Simulation summary

monoclinic ZnMg2O3 (Cc, #9), -2.4% (001) biaxial strain
functional: rigid-ion Morse (force field)
average volume per atom: 11.6 A^3/atom

rhombohedral aluminium oxide (R3m, #160), -1.5% (0001) biaxial strain
functional: WC
strain-induced change in total energy: 7.559 meV atom⁻¹
direction-averaged in-plane stress σip (positive for tension): -9.023 GPa